First-principles data

Calculations on mobile electrons in CdCN₂ (R3̄m, No. 166) with r2SCAN+SOC yield a thermopower at 900 K for a doping level of 1e+18 cm⁻³ of -704 uV/K, a thermopower at 900 K for a doping level of 1e+19 cm⁻³ of -506 uV/K, a thermopower at 900 K for a doping level of 1e+20 cm⁻³ of -312 uV/K and a thermopower at 900 K for a doping level of 1e+21 cm⁻³ of -140 uV/K.
Calculations on mobile electrons in BaTl₂ (P6₃/mmc, No. 194) with r2SCAN+SOC (remark: The undoped crystal's own electrons and holes change the coefficient by 10 μV/K or more up to 10²⁰ per cm³ at 300 K, up to 10²¹ at 600 K and up to 10²¹ at 900 K, and the second set's often at heavier doping and lower temperature too. Those values hang on the overlap, and on giving electrons and holes the same relaxation time. r2SCAN can close a real gap. HSE06 gives these bands no gap) yield a thermopower at 900 K for a doping level of 1e+18 cm⁻³ of -37 uV/K, a thermopower at 900 K for a doping level of 1e+19 cm⁻³ of -38 uV/K, a thermopower at 900 K for a doping level of 1e+20 cm⁻³ of -48 uV/K and a thermopower at 900 K for a doping level of 1e+21 cm⁻³ of -83 uV/K.
Calculations on hole-type charge carriers in Ba₂PN₃ (P1̄, No. 2) with r2SCAN+SOC yield a thermopower at 900 K for a doping level of 1e+18 cm⁻³ of 788 uV/K, a thermopower at 900 K for a doping level of 1e+19 cm⁻³ of 590 uV/K, a thermopower at 900 K for a doping level of 1e+20 cm⁻³ of 391 uV/K and a thermopower at 900 K for a doping level of 1e+21 cm⁻³ of 192 uV/K.
Calculations on hole-type charge carriers in Bi₂TeS₅ (Cmcm, No. 63) with HSE06+SOC yield a thermopower at 900 K for a doping level of 1e+18 cm⁻³ of -214 uV/K, a thermopower at 900 K for a doping level of 1e+19 cm⁻³ of 146 uV/K, a thermopower at 900 K for a doping level of 1e+20 cm⁻³ of 300 uV/K and a thermopower at 900 K for a doping level of 1e+21 cm⁻³ of 130 uV/K.